Calculated properties

At the r²SCAN level, the (11$\bar{2}$0) facet of CaZnSbH (R3m) (4.3 Å film) shows a valence band maximum below the vacuum level of 4.62 eV.

At the LC-ωPBE level, In$_5$Al$_2$As$_7$ (I$\bar{4}$m2) shows a computed largest spacing between adjacent energy levels near the Fermi level of 5.214 eV and a computed highest occupied to lowest unoccupied eigenvalue gap of 5.214 eV.

At the PET-OMat-S+D3(BJ) (machine-learned potential) level, HfZrTiS3Se3 (R3, No. 146) shows a C$_{44}$ of 16.06 GPa, a Γ-point frequency of the computational cell's topmost phonon branch of 323.3 cm⁻¹, an excess enthalpy over a mechanical mixture of R3 Zr$_2$TiS$_3$Se$_3$ and R3 Hf$_2$TiS$_3$Se$_3$ of 0.126 meV per atom and a VRH Poisson's ratio of 0.223.

At the LDA level, V$_\text{In}$[0] (site 1 of 2) in ordered In$_{0.375}$Ga$_{0.625}$As (Fmm2) (32-atom cell) shows a computed highest occupied to lowest unoccupied eigenvalue gap of 0.000 eV.

According to PET-OMAD-S (machine-learned potential), a neutral Ta vacancy (next to 12 Pd) in Ta3Pd7Au2 (I4/mmm) (24-atom cell, from the pure elements) has a defect formation energy of 3.12 eV.

According to HSE06, the (100) surface of LaAu2ZnGa (I-4m2) (8.6 Å film) (remark: doubtful: it includes the strain energy of another functional's geometry) has an E$_{surf}$ of 1.05 J m⁻².

According to r2SCAN+D4, Ag2BC11F10 (Cm) (middle pair) has a net spin magnetisation per cell of 0.000 μ_B and a largest atomic spin magnetic moment of 0.204 μ_B.

According to GGA-PBEsol, RbLi2InCl6 (rubidium lithium indium chloride) (R-3) has a Hill shear modulus of 8.34 GPa, an isotropic Young's modulus in the Voigt–Reuss–Hill (VRH) scheme of 21.34 GPa, a C$_{11}$ of 35.93 GPa, a C$_{12}$ of 11.45 GPa and a C$_{13}$ of 7.23 GPa.

According to PET-MAD-S 1.6 (machine-learned potential), a neutral Rh vacancy in Ca6RhPt (P-31c) (32-atom cell, from the pure elements) has a defect formation energy of 0.88 eV.

At the PET-OMAD-S+D3(BJ) (machine-learned potential) level, a neutral Cd vacancy in CdZn2S2Te (P3m1) (24-atom cell, from the pure elements) shows a defect formation energy of 2.80 eV.

According to BLYP, the (001) facet of ordered In$_{0.5}$Al$_{0.5}$Se (C2/c) (9.8 Å film) has a valence band maximum below the vacuum level of 4.65 eV.

According to HSE06, S$_\text{O}$ (next to 1 Ti) in Ba$_3$ZrTi$_2$O$_9$ (Amm2) (1 in 18) (remark: doubtful: it includes the strain energy of another functional's geometry) has a substitutional energy of 3.35 eV.

At the optB86b-vdW level, CsRbIn$_2$O$_2$ (Cm) shows an electron effective mass m* of 0.47 m0.

According to HSE06, Ba$_4$SnGeP$_4$ (P2$_1$) (remark: doubtful: it includes the strain energy of another functional's geometry) has an excess enthalpy over a mechanical mixture of P21/c Ba$_2$GeP$_2$ and P21/c Ba$_2$SnP$_2$ of 7.111 meV per atom.

At the HSEsol level, S$_\text{Se}$ in Ag$_3$TeSe$_3$Br (R3m) (1 in 12) shows a computed largest spacing between adjacent energy levels near the Fermi level of 1.742 eV and a computed highest occupied to lowest unoccupied eigenvalue gap of 1.742 eV.

According to N12, the (010) surface of CsRbPb2Bi2 (Imm2) (14.0 Å film) has a valence band maximum below the vacuum level of 3.15 eV.

At the HSE06 level, the (010) facet of ordered NbW$_{0.5}$Mo$_{1.5}$ (Cmmm) (13.5 Å film) (remark: doubtful) shows an electronic density of states near the Fermi level (within about 0.2 eV) of 0.488 states/eV per atom.

At the GGA-PBEsol level, Ta$_5$Ru$_6$Cu (Immm) shows a formation enthalpy of -0.30 eV/atom.

At the GGA-PBEsol level, Si$_\text{As}$ (site 5 of 6) in Ga$_5$BAs$_6$ (P1) (1 in 24) (remark: doubtful) shows a substitutional energy of 0.65 eV.

According to SevenNet-l3i5 (machine-learned potential), Cs$_2$H$_4$AsPO$_8$ (C2) has a cell volume per atom of 16.1 Å3/atom.

At the HSE06 level, Mn3Co5Ni2 (P4/mmm) (remark: not the ground state) shows a magnetization M of 2.15 Bohr magnetons per atom.

According to GGA-PBEsol, V$_\text{Si}$[0] (site 1 of 3) in ordered Si$_{0.5}$Ge$_{0.5}$ (P6$_3$mc) (36-atom cell) (remark: doubtful: the moment doesn't fit the electron count, so bands are partly filled on this k-mesh) has a net spin magnetisation per cell of 0.667 μ_B and a largest atomic spin magnetic moment of 0.074 μ_B.

According to LDA, W3ReS2Se6 (Pm) has an electronic density of states near the Fermi level (within about 0.4 eV) of 0.206 states/eV per atom.

According to r²SCAN, Ti11PbAu4 (I41/amd) (far pair) has a shortest Pb–Pb distance of 5.738 Å.

At the GGA-PBEsol level, Ni$_\text{Ga}$ in Ga$_2$Se$_2$Te (I4$_1$md) (1 in 16) shows a substitutional energy of 2.02 eV.

At the HSE06 level, Te$_\text{Cu}$[0] (site 1 of 3) in Cu$_6$TaVTe$_8$ (P$\bar{4}$m2) (32-atom cell, from the pure elements) (remark: doubtful: it includes the strain energy of another functional's geometry) shows a defect formation energy of 3.13 eV.

At the r2SCAN+D4 level, Rb$_3$Cd$_2$Cl$_7$ (I4/mmm) shows a formation enthalpy of -1.87 eV/atom.

At the r²SCAN level, the (0001) surface of Ca4Pt2Pd (R-3m) (7.9 Å film) shows an electronic density of states near the Fermi level (within about 0.2 eV) of 0.340 states/eV per atom.

At the MACE-MPA-0 (machine-learned potential) level, the (11-20) surface of BaGaAl (P-6m2) (17.7 Å film) shows an E$_{surf}$ of 0.70 J m⁻².

At the rVV10 level, a sheet of SnGeSe2 (P21/c) (1 layer) (remark: doubtful: it relaxed to a cell whose proportions differ from the given one's by over 8%) shows an electron affinity of 3.55 eV.

At the HSE06 level, a neutral Ga vacancy (next to 2 Ga) in Sr3PdGa3 (P-1) (28-atom cell) shows an electronic density of states near the Fermi level (within about 0.4 eV) of 0.558 states/eV per atom.

At the r²SCAN level, Pd$_2$PtGe$_2$ (Cmc2$_1$) shows a lattice parameter a of 3.791 Å, a lattice constant b of 13.65 Å, a unit cell dimension c of 6.130 Å, a calculated density of 11.58 g cm⁻³, an average nearest-neighbour interatomic distance of 2.529 Å and a min. internuclear distance of 2.512 Å.